[r2SCAN with semicore states] amorphous oxide with a metal composition of In:Ga:Zn = 5:1:6, Zn atom (bonded to 4 O at 1.89 to 2.12 Å), pristine, quenched model 4 (remark: such values missed their lab check; a learned potential made the glass): quadrupole coupling C_Q of ⁶⁷Zn = -29.8 MHz